First-principles data

PET-OMat-S (machine-learned potential) gives ZnCuIrRu (F-43m) an elastic stiffness constant C11 of 159.7 GPa, an elastic stiffness constant C12 of 217.9 GPa and an elastic stiffness constant C44 of 100.7 GPa. SevenNet-l3i5 (machine-learned potential) gives Pd2Te (P63/mmc) an elastic stiffness constant C11 of 106.5 GPa, an elastic stiffness constant C12 of 112.8 GPa, an elastic stiffness constant C13 of 82.01 GPa, an elastic stiffness constant C33 of 93.28 GPa and an elastic stiffness constant C44 of 41.54 GPa. PET-OMat-S+D3(BJ) (machine-learned potential) gives VNa2KSe4 (I-42m) an elastic stiffness constant C11 of 44.89 GPa, an elastic stiffness constant C12 of 19.08 GPa, an elastic stiffness constant C13 of 12.98 GPa, an elastic stiffness constant C33 of 24.71 GPa and an elastic stiffness constant C44 of 1.99 GPa. HSE12s predicts that NiCaO3 (Pm-3m) has an elastic stiffness constant C11 of 119.7 GPa, an elastic stiffness constant C12 of 146.1 GPa and an elastic stiffness constant C44 of 12.07 GPa. PET-OMAD-S (machine-learned potential) predicts that Mo4Nb2Ta (R3m) has an elastic stiffness constant C11 of 282.7 GPa, an elastic stiffness constant C12 of 157.5 GPa, an elastic stiffness constant C13 of 159.8 GPa, an elastic stiffness constant C33 of 319.3 GPa and an elastic stiffness constant C44 of 7.71 GPa. EAM (force field) predicts that Pd2AgCu3 (I4/mmm) (remark: doubtful: it relaxed to a cell whose proportions differ from the given one's by over 8%) has an elastic stiffness constant C11 of 221.7 GPa, an elastic stiffness constant C12 of 55.28 GPa, an elastic stiffness constant C13 of 135.1 GPa, an elastic stiffness constant C33 of 157.6 GPa and an elastic stiffness constant C44 of 65.29 GPa. MACE-MPA-0 (machine-learned potential) predicts that PtNb (Pm-3m) (remark: doubtful: the cell is unstable against strain in DFT) has an elastic stiffness constant C11 of 123.0 GPa, an elastic stiffness constant C12 of 208.7 GPa and an elastic stiffness constant C44 of 63.90 GPa. vdW-DF2 gives body-centered cubic La (remark: doubtful: the cell is unstable against strain in DFT) an elastic stiffness constant C11 of 7.59 GPa, an elastic stiffness constant C12 of 41.58 GPa and an elastic stiffness constant C44 of 13.68 GPa. Experiment gives it a C44 of 10 GPa (bcc, bcc phase, stabilised by temperature). optPBE-vdW predicts that InKO2 (R-3m) (remark: doubtful: the cell is unstable against strain in DFT) has an elastic stiffness constant C11 of 129.4 GPa, an elastic stiffness constant C12 of 46.86 GPa, an elastic stiffness constant C13 of 25.22 GPa, an elastic stiffness constant C33 of 234.9 GPa and an elastic stiffness constant C44 of -39.25 GPa. PET-OMAD-S (machine-learned potential) gives La4RhAg2In (R-3m) an elastic stiffness constant C11 of 62.00 GPa, an elastic stiffness constant C12 of 70.81 GPa, an elastic stiffness constant C13 of 42.47 GPa, an elastic stiffness constant C33 of 116.0 GPa and an elastic stiffness constant C44 of 11.79 GPa. r2SCAN+D3(BJ) predicts that CSe (P213) has an elastic stiffness constant C11 of 1.07 GPa, an elastic stiffness constant C12 of 3.75 GPa and an elastic stiffness constant C44 of 2.24 GPa. PET-OMat-S (machine-learned potential) predicts that Ag4MgAs2 (R-3m) has an elastic stiffness constant C11 of 92.19 GPa, an elastic stiffness constant C12 of 92.34 GPa, an elastic stiffness constant C13 of 48.76 GPa, an elastic stiffness constant C33 of 76.32 GPa and an elastic stiffness constant C44 of 5.62 GPa. r²SCAN predicts that Ti6N6TeS2 (P-31m) (in the unit cell of Zr6N6TeS2) has an elastic stiffness constant C11 of 98.73 GPa, an elastic stiffness constant C12 of 31.60 GPa, an elastic stiffness constant C13 of 24.25 GPa, an elastic stiffness constant C33 of 87.18 GPa and an elastic stiffness constant C44 of -45.25 GPa. GFN1-xTB (tight binding) gives Ag6Si (R-3m) an elastic stiffness constant C11 of -41.91 GPa, an elastic stiffness constant C12 of 276.6 GPa, an elastic stiffness constant C13 of 96.83 GPa, an elastic stiffness constant C33 of 148.2 GPa and an elastic stiffness constant C44 of -158.6 GPa. r²SCAN predicts that Sb2S3 (R-3c) (remark: doubtful: it relaxed to a cell whose proportions differ from the given one's by over 8%) has an elastic stiffness constant C11 of 7.45 GPa, an elastic stiffness constant C12 of 23.40 GPa, an elastic stiffness constant C13 of 9.74 GPa, an elastic stiffness constant C33 of 16.04 GPa and an elastic stiffness constant C44 of 3.69 GPa. PET-OMat-S (machine-learned potential) gives Mg3Pt2Sn2 (R-3m) an elastic stiffness constant C11 of 136.0 GPa, an elastic stiffness constant C12 of 119.0 GPa, an elastic stiffness constant C13 of 46.34 GPa, an elastic stiffness constant C33 of 105.8 GPa and an elastic stiffness constant C44 of 12.89 GPa. PET-OMat-S (machine-learned potential) predicts that SnIn2Pt4Ca (R-3m) (in the unit cell of CaAu4In2Sn) has an elastic stiffness constant C11 of 16.91 GPa, an elastic stiffness constant C12 of -12.00 GPa, an elastic stiffness constant C13 of 19.90 GPa, an elastic stiffness constant C33 of -18.52 GPa and an elastic stiffness constant C44 of -7.71 GPa. r²SCAN predicts that AgRu (Pm-3m) (remark: doubtful: the cell is unstable against strain in DFT) has an elastic stiffness constant C11 of 172.9 GPa, an elastic stiffness constant C12 of 203.1 GPa and an elastic stiffness constant C44 of 147.8 GPa. PBEsol predicts that NbCr4Al3 (P4/mmm) has an elastic stiffness constant C11 of 248.4 GPa, an elastic stiffness constant C12 of 108.9 GPa, an elastic stiffness constant C13 of 90.45 GPa, an elastic stiffness constant C33 of 227.3 GPa, an elastic stiffness constant C44 of 102.3 GPa and a Poisson's ratio (Hill) of 0.241. PBEsol gives Ni4FeMn3 (P4/mmm) an elastic stiffness constant C11 of 260.7 GPa, an elastic stiffness constant C12 of 79.76 GPa, an elastic stiffness constant C13 of 180.0 GPa, an elastic stiffness constant C33 of 224.4 GPa, an elastic stiffness constant C44 of 124.1 GPa and a Poisson's ratio (Hill) of 0.340. MACE-MPA-0 (machine-learned potential) predicts that TiPdNiGa (F-43m) has an elastic stiffness constant C11 of 142.2 GPa, an elastic stiffness constant C12 of 150.7 GPa and an elastic stiffness constant C44 of 62.93 GPa. PBEsol gives BiGaNb6 (Pm-3) (remark: doubtful: the cell is unstable against strain in DFT) an elastic stiffness constant C11 of 235.6 GPa, an elastic stiffness constant C12 of 143.1 GPa and an elastic stiffness constant C44 of -59.38 GPa. PET-MAD-S 1.6 (machine-learned potential) gives ZnSn2Sb2 (P3m1) an elastic stiffness constant C11 of 42.07 GPa, an elastic stiffness constant C12 of 15.93 GPa, an elastic stiffness constant C13 of 17.80 GPa, an elastic stiffness constant C33 of 38.62 GPa and an elastic stiffness constant C44 of -18.58 GPa. PET-OMat-S (machine-learned potential) gives AlTaN (P4/nmm) an elastic stiffness constant C11 of 349.4 GPa, an elastic stiffness constant C12 of 153.9 GPa, an elastic stiffness constant C13 of 80.98 GPa, an elastic stiffness constant C33 of 171.4 GPa and an elastic stiffness constant C44 of -26.18 GPa. EAM (force field) gives CoPtPdCu (F-43m) an elastic stiffness constant C11 of 169.1 GPa, an elastic stiffness constant C12 of 181.8 GPa and an elastic stiffness constant C44 of 87.53 GPa. MACE-MPA-0 (machine-learned potential) gives SrGeS2O8 (R-3m) an elastic stiffness constant C11 of 69.23 GPa, an elastic stiffness constant C12 of 27.78 GPa, an elastic stiffness constant C13 of 47.16 GPa, an elastic stiffness constant C33 of 152.5 GPa and an elastic stiffness constant C44 of -27.37 GPa. PBEsol gives BiY (Pm-3m) (remark: doubtful: the cell is unstable against strain in DFT) an elastic stiffness constant C11 of 48.35 GPa, an elastic stiffness constant C12 of 67.51 GPa and an elastic stiffness constant C44 of -33.32 GPa. r²SCAN predicts that BiAgSiSe4 (I-4) (in the unit cell of AgInSiSe4) has an elastic stiffness constant C11 of 59.01 GPa, an elastic stiffness constant C12 of 42.90 GPa, an elastic stiffness constant C13 of 34.11 GPa, an elastic stiffness constant C33 of 42.80 GPa and an elastic stiffness constant C44 of -9.11 GPa. PET-OMat-S (machine-learned potential) predicts that Co3PtFe2Re4 (P4mm) has an elastic stiffness constant C11 of 193.3 GPa, an elastic stiffness constant C12 of 331.7 GPa, an elastic stiffness constant C13 of 190.3 GPa, an elastic stiffness constant C33 of 237.7 GPa and an elastic stiffness constant C44 of 132.5 GPa. r²SCAN gives SnPbO3 (R-3) (in the unit cell of CaSnO3) an elastic stiffness constant C11 of 280.1 GPa, an elastic stiffness constant C12 of 184.8 GPa, an elastic stiffness constant C13 of 71.97 GPa, an elastic stiffness constant C33 of -19.18 GPa and an elastic stiffness constant C44 of 39.28 GPa. SevenNet-0 (machine-learned potential) gives Co6IrGe4 (P3m1) an elastic stiffness constant C11 of 176.7 GPa, an elastic stiffness constant C12 of 155.6 GPa, an elastic stiffness constant C13 of 99.19 GPa, an elastic stiffness constant C33 of 166.0 GPa and an elastic stiffness constant C44 of 11.66 GPa. SevenNet-l3i5 (machine-learned potential) gives CoAlNb (P63/mmc) an elastic stiffness constant C11 of 235.0 GPa, an elastic stiffness constant C12 of 291.5 GPa, an elastic stiffness constant C13 of 133.1 GPa, an elastic stiffness constant C33 of 294.9 GPa and an elastic stiffness constant C44 of 38.25 GPa.